Computed values

Compound, Case, Theory, Remark, "Lower estimate of log10 of the relative uptake rate, W(110) vs. SiO2, at T = 150 °C", Upper end of the range of log10(rate on W(110) / rate on SiO2) for uptake at 150 °C
bare W(110) versus amorphous SiO2 with 4.1 OH per nm², "initial uptake of Hf(NO3)4 after the inhibitor acetic acid (100 Pa; a full layer wherever it stays), precursor at 10 Pa", transition-state theory on optB88-vdW//r2SCAN+rVV10 (no better than guessing on published processes), "r2SCAN+rVV10 missed its lab check on sticking probabilities; first steps on ideal surfaces, not a film's selectivity; one patch of a glass that a learned potential made; the limits are for a further step that takes 1 s or no time; the slab has a lower form; this approach missed its lab check on selectivity; uptake on W(110) is rough", 0.0, 8.8